The (10-10) face of Pd2MgLaGe2 (P-3m1) (half a layer of LaMg termination above PdGe) was studied in DFT-r2SCAN, where its vacuum work function equals 3.14 eV.
The (100) face of AlFe6Si (P4/mmm) (4 Fe termination above Fe2AlSi) was studied in DFT-r2SCAN, where its vacuum work function equals 4.65 eV.